With LDA, we obtain for Ga$_2$SeS [P$\bar{6}$m2] (remark: doubtful: it includes the strain energy of another functional's geometry) an energy of formation of -0.62 eV/atom.